Simulation summary

* Y in fcc Cu at the Σ = 11 symmetric tilt boundary, GB plane (113), rotation axis [11̄0], one solute atom per 0.85 nm²: DFT (r2SCAN) (remark: this method missed its lab check) segregation energy from a substitutional site in bulk Cu (negative if bound) (most stable site) -0.63 eV